First-principles data

compound	symmetry	theory	incompressibility [GPa]
PtFeSb6	C2/m, #12	r2SCAN+rVV10	98